r2SCAN meta-GGA gives Rh in #225 (remark: not checked against measurements) a Rh Frenkel pair formation energy (defects far apart) of 7.85 eV.